Simulation summary

[r2SCAN+D3(BJ)+SOC] Ga5NPAs3 (space group Cm): calculated smallest direct gap = 0.202 eV
[DFT (LDA)] Li2InSbSe4 (space group No. 119), (100) surface plane, 5.6-Å-thick slab: ionization potential = 5.12 eV
[PET-MAD-S 1.6 (machine-learned potential)] paolovite (Pd2Sn): volume = 16.8 Å³ per atom
[r2SCAN+rVV10] InSbSe, Te-for-Sb substitution (site 2 of 2) in a sheet, site fraction 1/12 (remark: doubtful): work function = 3.77 eV
[hybrid DFT (HSE06)] Pb2CdTe3 (space group No. 164), (10-10) surface plane, 11.6-Å-thick slab: ionization potential = 5.06 eV
[PET-MAD-S 1.6 (machine-learned potential)] CaHf4Zn5 (space group P4/mmm), (110) surface, 9.4 Å film: surface energy = 1.55 J/m²
[hybrid DFT (HSE06)] ScHfAu4 (space group No. 123), (110) surface plane, 9.9-Å-thick slab (remark: doubtful: it includes the strain energy of another functional's geometry): surface energy = 1.34 J/m²
[DFT (r2SCAN)] V11W2 (space group No. 166), neutral W vacancy defect, 52-atom supercell: density of states within about 0.4 eV of the Fermi level = 1.021 states/eV per atom
[SOGGA] Sr2BiF2 (space group No. 139), (101) surface plane, 7.8-Å-thick slab: density of states within about 0.2 eV of the Fermi level = 0.264 states/eV per atom
[PET-MAD-S 1.6 (machine-learned potential)] Ba2PbF6 (space group No. 71) (remark: without LO-TO splitting): highest zone-center phonon frequency = 310 cm⁻¹
[HSE06+D3(BJ)] HfZr2SnSe8 (space group No. 164), neutral antisite Sn on the Hf sublattice, 48-site supercell, all Δμ = 0 relative to the elemental phases (remark: doubtful: it includes the strain energy of another functional's geometry): formation energy = 3.80 eV
[r2SCAN+rVV10] PdAu6Cu (space group No. 123), neutral Au vacancy defect (next to 8 Au and 4 Cu), 32-atom supercell: density of states within about 0.4 eV of the Fermi level = 0.296 states/eV per atom
[DFT (r2SCAN)] Rh4PtAl5 (space group No. 123), (110) surface plane, 8.3-Å-thick slab: surface energy = 1.85 J/m²
[PBEsol+DMFT] Sc3Ru3ZnGa8 (space group Pm-3m), far pair: largest lasting moment of a d shell in the paramagnet = 0.108 μB, largest instantaneous moment of a d shell = 1.459 μB
[DFT (r2SCAN)] Mg2TiAu3 (space group No. 123), (101) surface plane, 6.0-Å-thick slab: surface energy = 1.25 J/m²
[DFT (r2SCAN)] YCuS2 (space group No. 19): calculated band gap = 1.34 eV
[DFT (PBEsol)] CsSrN9 (space group No. 15), neutral Sr vacancy defect, 44-atom supercell: net spin moment of the cell = 2 μB, largest spin moment on one atom = 0.134 μB
[hybrid DFT (HSE06)] CoPdP (space group No. 129), (100) surface plane, 8.9-Å-thick slab: calculated band gap = 0.00 eV
[DFT (r2SCAN)] Y4Ga3Au (space group No. 8): bulk modulus = 75 GPa
[DFT (PBEsol)] PtPd2Cu9 (space group No. 123), neutral Pd vacancy defect, 48-site supercell, all Δμ = 0 relative to the elemental phases: formation energy = 1.94 eV
[DFT (r2SCAN)] AlNbO4 (space group C2/c), (010) surface, 10.1 Å film: ionization potential = 7.25 eV
[hybrid DFT (HSE06)] MgH2OCl2 (space group Pnma), (001) surface, 11.3 Å film: surface energy = 0.89 J/m²
[HSE06+D3(BJ)] Mg2BrI3 (space group No. 6), neutral O at an interstitial site, 24-site supercell, all Δμ = 0 relative to the elemental phases (remark: doubtful: it includes the strain energy of another functional's geometry): formation energy = -0.58 eV
[DFT (r2SCAN)] LuB12 (space group No. 225), (001) surface plane, 7.4-Å-thick slab: work function = 5.32 eV [experimental value: LuB12 (phase not stated): work function = 4.3 eV (compact sample, effective value at 1900 K, thermionic emission)]